Simulation summary

crystal; system; method; remark; principal component of A(¹⁷⁷Hf) with the smallest absolute value [MHz]; ¹⁷⁷Hf HFC principal value Aii (second largest in magnitude) [MHz]; ¹⁷⁷Hf principal hyperfine coupling constant (largest in magnitude) [MHz]
baddeleyite-type HfO₂; Zr-S pair (Zr_Hf–S_O), charge +1, spin 1/2, on the O site with 3 Hf at a mean 2.08 Å, about C1 symmetry, nucleus: Hf with 6 O at 2.05 to 2.25 Å and 1 S at 2.43 Å, 2.43 Å from the atom with the most spin; HSE; "this charge is never the stable one; the isotropic part lacks core polarization"; 4.92; 5.64; 14.7